Computed values

We ran r²SCAN on Hf3N2O3 in Cmcm, No. 63 and found that its cell volume per atom is 13.9 Å^3/atom. When Ba8S14Se2TiZr3 in P4mm, No. 99 is calculated with vdW-DF3-opt2, the cell volume per atom is 27.5 Å^3/atom. When Mg4O14Sn5 in P-1, No. 2 is calculated with r²SCAN, the cell volume per atom is 11.5 Å^3/atom. We ran r²SCAN+rVV10 on Cd4HgSe4Te2Zn in C2, No. 5 and found that its cell volume per atom is 29.3 Å^3/atom. When Cu8ThY3 in Pmm2, No. 25 is calculated with r²SCAN, the cell volume per atom is 18.0 Å^3/atom. We ran r²SCAN on KO3SbSn in P213, No. 198 and found that its cell volume per atom is 23.4 Å^3/atom. When Cr2O6Rh in Cmmm, No. 65 is calculated with SCAN, the cell volume per atom is 9.7 Å^3/atom. When CuNiAsO4 in Cmcm is calculated with r²SCAN+U, the cell volume per atom is 10.8 Å^3/atom.